| Crystal | System | Method | Remark | Result |
|---|---|---|---|---|
| EI fragmentation W(CO)$_{3}$(NH$_{3}$) + e⁻ → [CO]⁺ + W(CO)$_{2}$(NH$_{3}$) + 2e⁻ (gas phase) | - | CCSD(T)//ωB97X-D3(BJ) | not checked against measurements | thermochemical threshold E$_{th}$(0 K) 16.89 eV |
| Ga atom inserted into amorphous LaAlO$_{3}$ | charge state q = +3, arithmetic mean over cells | PBEsol on r2SCAN geometries | not checked against measurements; a learned potential made the glass; a lower path may be missing; the glass settles at the lowest site, which raises the barrier | energy barrier to migrate 10 Å from the most stable site 3.19 eV |
| the aqueous cleavage of the Si-N bond of Si(OH)3-NHSiH3 (a cluster model of silicon nitride) by water | 1 further explicit water, in pure water, associative path | PBE0-D3(BJ)/SMD//B3LYP-D4 | this method missed its lab check | G(reactant complex) − G(separated reactants) at 25 °C 8.9 kJ/mol; first transition-state Gibbs energy referenced to infinitely separated reactants (silicon–oxygen bond formation and 2 hydrogen transfers, 25 °C) 91.6 kJ/mol; Gibbs free energy of the intermediate (adduct) relative to the separated reactants at 25 °C 27.6 kJ/mol; Gibbs free energy change from the separated reactants to the product complex at 25 °C -19.4 kJ/mol |
| amorphous InZnO_x (In/Zn = 1/1) | O atom (of a hydroxyl; neighbours In at 2.08 Å (which has 5 O), In at 2.32 Å (6 O), In at 2.39 Å (6 O); H at 1.013 Å; 1.01 Å from the defect) at interstitial H (charge +1; as a hydroxyl; nearest metals Zn at 2.5 Å, In at 2.6 Å, In at 2.6 Å, In at 2.7 Å and In at 3.1 Å) | r²SCAN | such values missed their lab check; a learned potential made the glass; includes a lasting rearrangement of the glass | electric quadrupole coupling constant C_Q of the O-17 nucleus 3.84 MHz; asymmetry parameter of the nuclear quadrupole interaction 0.67 |